{"compound": "chalcopyrite MgGeAs2(110)/tetragonal AgAlSe2(110) heterojunction", "method": "r²SCAN+rVV10 with HSE06 band edges", "remark": "not checked against measurements", "valence offset (film less substrate) [eV]": 0.79, "conduction offset (film less substrate) [eV]": -0.01}
{"compound": "film of tetragonal AgInSe2(103) on chalcopyrite CuInTe2(103)", "method": "r²SCAN+rVV10", "work of separation [J/m²]": 1.27, "shortest distance across [Å]": 2.42, "interface dipole [eV]": 0.65}
{"compound": "film of monoclinic Ni5Ge3(100) on cubic GaN(100)", "method": "r²SCAN+rVV10", "remark": "this method failed a lab check: work of separation", "work of separation [J/m²]": 3.85}
{"compound": "film of orthorhombic Ta3N5(023) on tetragonal Bi2O2Se(101)", "method": "r²SCAN+rVV10", "work of separation [J/m²]": 1.15, "shortest distance across [Å]": 1.93, "interface dipole [eV]": 1.46}
{"compound": "hexagonal K3Sb(10-11)/delafossite CuCrO2(1-102) heterojunction", "method": "r²SCAN+rVV10 with HSE06 band edges", "valence offset (film less substrate) [eV]": 1.14, "conduction offset (film less substrate) [eV]": -1.25}
{"compound": "monoclinic NbSb2(10-1)/tetragonal SrCu2O2(100)", "method": "r²SCAN+rVV10 with HSE06 band edges", "remark": "this method failed a lab check: a barrier's change between two metals on one substrate", "electron barrier [eV]": 2.15, "hole barrier [eV]": 0.95}
{"compound": "Ta0.7Sc0.3O2.2/GaN insulator-semiconductor interface", "method": "dielectric-dependent PBE0", "remark": "a learned potential made the glass", "calculated insulator gap [eV]": 5.829}
{"compound": "film of tetragonal Bi2O2Se(101) on hexagonal CuScO2(10-10)", "method": "r²SCAN+rVV10", "work of separation [J/m²]": 0.46, "shortest distance across [Å]": 2.24, "interface dipole [eV]": -0.40}
{"compound": "film of hexagonal SrPd5(10-10) on SiC(110) [F-43m]", "method": "r²SCAN+rVV10", "remark": "this method failed a lab check: work of separation", "work of separation [J/m²]": 3.12}
{"compound": "film of B2 YAg(110) on rhombohedral SrZrN2(10-14)", "method": "r²SCAN+rVV10", "shortest distance across [Å]": 2.29, "interface dipole [eV]": 1.40}
{"compound": "HfPt3 on AlGaN2(000-1)", "method": "r²SCAN with HSE06 band edges", "remark": "this method failed its lab check", "electron barrier [eV]": 2.43, "hole barrier [eV]": 1.76}
{"compound": "Si(001)/Ti5Si3(10-11) heterointerface with Ge atoms occupying Si sites", "system": "1.69×10¹⁴/cm²", "method": "HSE06", "remark": "an idealized interface; the same calculation in r2SCAN failed its lab check", "shift of the electron barrier (doped less clean) [eV]": -0.02}